Computed values

At the r²SCAN level, In₂NAs [Cm, #8] shows a density of states within about 0.4 eV of the Fermi level of 0.088 states/eV per atom.

According to PBEsol, HfWTi2O8 [Pm] (-1.5% uniaxial strain along [100]) has a density of states within about 0.4 eV of the Fermi level of 0.474 states/eV per atom, an energy relative to the unstrained cell of 1.089 meV/atom and a uniaxial stress, positive in tension of -1.855 GPa.

At the PBE level, Ba₂Au₃Sb₃O₈ [R32, #155] (under an applied pressure of 2.5 GPa) shows a density of states within about 0.4 eV of the Fermi level of 0.371 states/eV per atom.

According to PBE, Mo₂VN₃ [Pmn2₁, #31] has a density of states within about 0.4 eV of the Fermi level of 0.521 states/eV per atom.

At the PBE level, Ti₃Ta₃Al₂C₄ [P3m1, #156] shows a density of states within about 0.4 eV of the Fermi level of 0.317 states/eV per atom.

According to RPBE, CoFe [Imma] has a density of states within about 0.4 eV of the Fermi level of 1.145 states/eV per atom, a spin polarisation near the Fermi level of -39.45 % and a largest spin moment on one atom of 2.518 μB. In experiments on Fe0.5Co0.5 (B2, Pm-3m), the ordered moment is 3 μB (for Fe, ordered alloy, approximate value, polarised neutron diffraction).

At the PBEsol level, Ti₆CN₅ [C2/m, #12] ((001) biaxial strain, ε = -3%) shows a density of states within about 0.4 eV of the Fermi level of 0.356 states/eV per atom.

According to PBE, MoSi2C3 [P63mc] has a density of states within about 0.4 eV of the Fermi level of 0.304 states/eV per atom.